Y4SnSbSeS [P2/m] / HSE06 / isotropic aggregate VP: 4.747 km/s / vt (polycrystal): 2.780 km/s / Debye temperature from elastic constants: 309.1 K